Relaxed structures from a DFT study of BAs (F-43m); in uniaxial strain normal to (110)

They can include metastable forms, forms that only their symmetry keeps from distorting, and reference structures, such as a clean host or a free molecule. Many lattices were held, and may come from another functional.

The crystal (BAs), relaxed in r2SCAN with its uniaxial tensile strain held at 1.2% and no other strain:
{"group": "Imm2", "cell": {"a": 3.384, "b": 3.425, "c": 4.786}, "sites": [["As", "2a", 0, 0, 0.7505], ["B", "2b", 0, 0.5, 0.9995]]}

The crystal (BAs), relaxed in r2SCAN with its uniaxial tensile strain held at 3% and no other strain:
{"group": "Imm2", "cell": {"a": 3.384, "b": 3.486, "c": 4.786}, "sites": [["As", "2b", 0, 0.5, 0.7511], ["B", "2a", 0, 0, 0.9989]]}

The crystal (BAs), relaxed in r2SCAN with its uniaxial tensile strain held at 6% and no other strain:
{"group": "Imm2", "cell": {"a": 3.384, "b": 3.587, "c": 4.786}, "sites": [["As", "2b", 0, 0.5, 0.7519], ["B", "2a", 0, 0, 0.9981]]}

The crystal (BAs), relaxed in r2SCAN with its uniaxial tensile strain held at 9% and no other strain:
{"group": "Imm2", "cell": {"a": 3.384, "b": 3.689, "c": 4.786}, "sites": [["As", "2b", 0, 0.5, 0.7522], ["B", "2a", 0, 0, 0.9978]]}

The crystal (BAs), relaxed in r2SCAN with its uniaxial tensile strain held at 12% and no other strain:
{"group": "Imm2", "cell": {"a": 3.384, "b": 3.79, "c": 4.786}, "sites": [["As", "2b", 0, 0.5, 0.7528], ["B", "2a", 0, 0, 0.9972]]}

The crystal (BAs), relaxed in r2SCAN with its uniaxial tensile strain held at 15% and no other strain:
{"group": "Imm2", "cell": {"a": 3.384, "b": 3.892, "c": 4.786}, "sites": [["As", "2a", 0, 0, 0.7528], ["B", "2b", 0, 0.5, 0.9972]]}

The crystal (BAs), relaxed in r2SCAN with its uniaxial tensile strain held at 18% and no other strain:
{"group": "Imm2", "cell": {"a": 3.384, "b": 3.993, "c": 4.786}, "sites": [["As", "2a", 0, 0, 0.7525], ["B", "2b", 0, 0.5, 0.9975]]}

The crystal (BAs), relaxed in r2SCAN with its uniaxial tensile strain held at 21% and no other strain:
{"group": "Imm2", "cell": {"a": 3.384, "b": 4.095, "c": 4.786}, "sites": [["As", "2a", 0, 0, 0.7521], ["B", "2b", 0, 0.5, 0.9979]]}

The crystal (BAs), relaxed in r2SCAN with its uniaxial tensile strain held at 27% and no other strain:
{"group": "Imm2", "cell": {"a": 3.384, "b": 4.298, "c": 4.786}, "sites": [["As", "2b", 0, 0.5, 0.7501], ["B", "2a", 0, 0, 0.9999]]}

The crystal (BAs), relaxed in r2SCAN with its uniaxial tensile strain held at 30% and no other strain:
{"group": "Imm2", "cell": {"a": 3.384, "b": 4.399, "c": 4.786}, "sites": [["As", "2b", 0, 0.5, 0.7489], ["B", "2a", 0, 0, 0.0011]]}

The crystal (BAs), relaxed in r2SCAN with its uniaxial tensile strain held at 24% and no other strain:
{"group": "Imm2", "cell": {"a": 3.384, "b": 4.196, "c": 4.786}, "sites": [["As", "2b", 0, 0.5, 0.7511], ["B", "2a", 0, 0, 0.9989]]}

The crystal (BAs), relaxed in PBEsol with its uniaxial tensile strain held at 1.2% and no other strain:
{"group": "Imm2", "cell": {"a": 3.371, "b": 3.411, "c": 4.767}, "sites": [["As", "2a", 0, 0, 0.7505], ["B", "2b", 0, 0.5, 0.9995]]}

The crystal (BAs), relaxed in PBEsol with its uniaxial tensile strain held at 3% and no other strain:
{"group": "Imm2", "cell": {"a": 3.371, "b": 3.472, "c": 4.767}, "sites": [["As", "2b", 0, 0.5, 0.7513], ["B", "2a", 0, 0, 0.9987]]}

The crystal (BAs), relaxed in PBEsol with its uniaxial tensile strain held at 6% and no other strain:
{"group": "Imm2", "cell": {"a": 3.371, "b": 3.573, "c": 4.767}, "sites": [["As", "2b", 0, 0.5, 0.7522], ["B", "2a", 0, 0, 0.9978]]}

The crystal (BAs), relaxed in PBEsol with its uniaxial tensile strain held at 9% and no other strain:
{"group": "Imm2", "cell": {"a": 3.371, "b": 3.674, "c": 4.767}, "sites": [["As", "2a", 0, 0, 0.7528], ["B", "2b", 0, 0.5, 0.9972]]}

The crystal (BAs), relaxed in PBEsol with its uniaxial tensile strain held at 12% and no other strain:
{"group": "Imm2", "cell": {"a": 3.371, "b": 3.775, "c": 4.767}, "sites": [["As", "2a", 0, 0, 0.7532], ["B", "2b", 0, 0.5, 0.9968]]}

The crystal (BAs), relaxed in PBEsol with its uniaxial tensile strain held at 15% and no other strain:
{"group": "Imm2", "cell": {"a": 3.371, "b": 3.876, "c": 4.767}, "sites": [["As", "2a", 0, 0, 0.7536], ["B", "2b", 0, 0.5, 0.9964]]}

The crystal (BAs), relaxed in PBEsol with its uniaxial tensile strain held at 18% and no other strain:
{"group": "Imm2", "cell": {"a": 3.371, "b": 3.977, "c": 4.767}, "sites": [["As", "2b", 0, 0.5, 0.7536], ["B", "2a", 0, 0, 0.9964]]}

The crystal (BAs), relaxed in PBEsol with its uniaxial tensile strain held at 21% and no other strain:
{"group": "Imm2", "cell": {"a": 3.371, "b": 4.078, "c": 4.767}, "sites": [["As", "2b", 0, 0.5, 0.7533], ["B", "2a", 0, 0, 0.9967]]}

The crystal (BAs), relaxed in PBEsol with its uniaxial tensile strain held at 27% and no other strain:
{"group": "Imm2", "cell": {"a": 3.371, "b": 4.281, "c": 4.767}, "sites": [["As", "2b", 0, 0.5, 0.7518], ["B", "2a", 0, 0, 0.9982]]}

The crystal (BAs), relaxed in PBEsol with its uniaxial tensile strain held at 30% and no other strain:
{"group": "Imm2", "cell": {"a": 3.371, "b": 4.382, "c": 4.767}, "sites": [["As", "2a", 0, 0, 0.7506], ["B", "2b", 0, 0.5, 0.9994]]}

The crystal (BAs), relaxed in PBEsol with its uniaxial tensile strain held at 24% and no other strain:
{"group": "Imm2", "cell": {"a": 3.371, "b": 4.18, "c": 4.767}, "sites": [["As", "2b", 0, 0.5, 0.7524], ["B", "2a", 0, 0, 0.9976]]}

The crystal (BAs), relaxed in RPBE with its uniaxial tensile strain held at 1.2% and no other strain:
{"group": "Imm2", "cell": {"a": 3.422, "b": 3.463, "c": 4.839}, "sites": [["As", "2b", 0, 0.5, 0.7504], ["B", "2a", 0, 0, 0.9996]]}

The crystal (BAs), relaxed in RPBE with its uniaxial tensile strain held at 3% and no other strain:
{"group": "Imm2", "cell": {"a": 3.422, "b": 3.525, "c": 4.839}, "sites": [["As", "2b", 0, 0.5, 0.7511], ["B", "2a", 0, 0, 0.9989]]}

The crystal (BAs), relaxed in RPBE with its uniaxial tensile strain held at 6% and no other strain:
{"group": "Imm2", "cell": {"a": 3.422, "b": 3.627, "c": 4.839}, "sites": [["As", "2b", 0, 0.5, 0.7517], ["B", "2a", 0, 0, 0.9983]]}

The crystal (BAs), relaxed in RPBE with its uniaxial tensile strain held at 9% and no other strain:
{"group": "Imm2", "cell": {"a": 3.422, "b": 3.73, "c": 4.839}, "sites": [["As", "2a", 0, 0, 0.7521], ["B", "2b", 0, 0.5, 0.9979]]}

The crystal (BAs), relaxed in RPBE with its uniaxial tensile strain held at 12% and no other strain:
{"group": "Imm2", "cell": {"a": 3.422, "b": 3.833, "c": 4.839}, "sites": [["As", "2b", 0, 0.5, 0.7526], ["B", "2a", 0, 0, 0.9974]]}

The crystal (BAs), relaxed in RPBE with its uniaxial tensile strain held at 15% and no other strain:
{"group": "Imm2", "cell": {"a": 3.422, "b": 3.935, "c": 4.839}, "sites": [["As", "2a", 0, 0, 0.7526], ["B", "2b", 0, 0.5, 0.9974]]}

The crystal (BAs), relaxed in RPBE with its uniaxial tensile strain held at 18% and no other strain:
{"group": "Imm2", "cell": {"a": 3.422, "b": 4.038, "c": 4.839}, "sites": [["As", "2b", 0, 0.5, 0.7523], ["B", "2a", 0, 0, 0.9977]]}

The crystal (BAs), relaxed in RPBE with its uniaxial tensile strain held at 21% and no other strain:
{"group": "Imm2", "cell": {"a": 3.422, "b": 4.141, "c": 4.839}, "sites": [["As", "2a", 0, 0, 0.7518], ["B", "2b", 0, 0.5, 0.9982]]}

The crystal (BAs), relaxed in RPBE with its uniaxial tensile strain held at 27% and no other strain:
{"group": "Imm2", "cell": {"a": 3.422, "b": 4.346, "c": 4.839}, "sites": [["As", "2b", 0, 0.5, 0.7497], ["B", "2a", 0, 0, 0.0003]]}

The crystal (BAs), relaxed in RPBE with its uniaxial tensile strain held at 30% and no other strain:
{"group": "Imm2", "cell": {"a": 3.422, "b": 4.448, "c": 4.839}, "sites": [["As", "2b", 0, 0.5, 0.7484], ["B", "2a", 0, 0, 0.0016]]}

The crystal (BAs), relaxed in RPBE with its uniaxial tensile strain held at 24% and no other strain:
{"group": "Imm2", "cell": {"a": 3.422, "b": 4.243, "c": 4.839}, "sites": [["As", "2b", 0, 0.5, 0.7507], ["B", "2a", 0, 0, 0.9993]]}
